| Crystal | System | Method | Remark | Energy of the transition state with respect to the separated reactants [eV] | Reaction barrier from the adsorbed state [eV] |
|---|---|---|---|---|---|
| pristine Mo(110) | reaction [C5H13O2Si]* + Mo(NtBu)2(NMe2)2 → NMe2* + [C5H13O2Si]Mo(NtBu)2(NMe2)* (Mo(NtBu)2(NMe2)2 = bis(tert-butylimido)bis(dimethylamido)molybdenum) at a full inhibitor layer of trimethoxy(propyl)silane (bound by Si(nPr)(OMe)3 → SiC5H13O2* + CH2O* + ½ H2; 2.0 per nm²), 1.54 nm² cell | rev-vdW-DF2//r2SCAN+rVV10 | not checked against measurements; from a constrained structure, not a true saddle | 2.40 | 3.17 |